Computed values

Formula  Space group  Case  Functional  Result  measured
Li$_{2}$TlBiMgSe$_{4}$  R3m  -  DFT (r2SCAN)  crystallographic density D$_{x}$ 5.67 g/cm^3; energy relative to competing phases 30 meV/atom; cohesive energy of the solid 3.15 eV atom⁻¹  -
TiGeO$_{4}$  I$\bar{4}$m2  -  DFT (r2SCAN)  crystallographic density D$_{x}$ 4.65 g/cm^3; energy relative to competing phases 57 meV/atom; cohesive energy of the solid 5.84 eV atom⁻¹  -
ThPt$_{3}$  P6$_{3}$/mmc  -  DFT-PBEsol  crystallographic density D$_{x}$ 18.51 g/cm^3; Fermi-level density of states 0.31 per eV per atom  -
AgFeCl$_{3}$  R$\bar{3}$  -  DFT (r2SCAN)  crystallographic density D$_{x}$ 4.11 g/cm^3; energy relative to competing phases 12 meV/atom; cohesive energy of the solid 3.19 eV atom⁻¹  -
Sc2B3C  Fmmm  -  DFT (r2SCAN)  crystallographic density D$_{x}$ 3.93 g/cm^3; energy relative to competing phases -23 meV/atom; cohesive energy of the solid 6.53 eV atom⁻¹; Fermi-level density of states 0.22 per eV per atom  -
Rb4AsBr3  P21  -  r2SCAN+rVV10  crystallographic density D$_{x}$ 3.53 g/cm^3; energy relative to competing phases 47 meV/atom; cohesive energy of the solid 2.94 eV atom⁻¹  -
NaCl-type yttrium monosulfide  -  -  DFT (r2SCAN)  crystallographic density D$_{x}$ 4.76 g/cm^3; cohesive energy of the solid 5.80 eV atom⁻¹; Fermi-level density of states 0.448 per eV per atom  density = 4.92 g/cm³ (cubic)
CsHf$_{3}$B$_{9}$  P$\bar{3}$m1  -  DFT (r2SCAN)  crystallographic density D$_{x}$ 5.46 g/cm^3; energy relative to competing phases 199 meV/atom; cohesive energy of the solid 6.35 eV atom⁻¹; Fermi-level density of states 0.25 per eV per atom  -
Zn$_{5}$TeS$_{6}$  C2/c  -  r2SCAN+rVV10  crystallographic density D$_{x}$ 4.35 g/cm^3; cohesive energy of the solid 3.22 eV atom⁻¹  -
SrRh$_{3}$O$_{6}$  Cmcm  -  DFT (r2SCAN)  crystallographic density D$_{x}$ 5.91 g/cm^3; energy relative to competing phases 10 meV/atom; cohesive energy of the solid 4.93 eV atom⁻¹; Fermi-level density of states 0.33 per eV per atom  -
Lu$_{6}$Hf$_{3}$N$_{10}$  C2/m  -  DFT (r2SCAN)  crystallographic density D$_{x}$ 11.31 g/cm^3; cohesive energy of the solid 6.87 eV atom⁻¹  -
Li$_{14}$Pt$_{5}$B$_{10}$C$_{10}$  P$\bar{3}$m1  nonmagnetic calculation  r2SCAN+D4  crystallographic density D$_{x}$ 6.07 g/cm^3; Fermi-level density of states 0.141 per eV per atom  -
Y$_{3}$Ru$_{4}$Al$_{12}$  P6$_{3}$/mmc  -  DFT (r2SCAN)  crystallographic density D$_{x}$ 5.21 g/cm^3; energy relative to competing phases -21 meV/atom; cohesive energy of the solid 4.96 eV atom⁻¹; Fermi-level density of states 0.39 per eV per atom  -
TaW$_{7}$  P4/mmm  -  DFT (r2SCAN)  crystallographic density D$_{x}$ 18.90 g/cm^3; energy relative to competing phases 2 meV/atom; cohesive energy of the solid 8.02 eV atom⁻¹; Fermi-level density of states 0.31 per eV per atom  -
Li$_{3}$Mn$_{4}$O$_{8}$  P4$_{3}$2$_{1}$2  -  r2SCAN+U  crystallographic density D$_{x}$ 4.23 g/cm^3; energy relative to competing phases 64 meV/atom  -
Tl$_{4}$Ru$_{4}$O$_{13}$  R$\bar{3}$m  -  DFT (r2SCAN)  crystallographic density D$_{x}$ 8.83 g/cm^3; energy relative to competing phases -2 meV/atom; cohesive energy of the solid 4.41 eV atom⁻¹; Fermi-level density of states 0.20 per eV per atom  -